According to GGA-PBEsol, ordered FeSi0.25Ge0.75 in #229 has a bulk modulus of 221 GPa.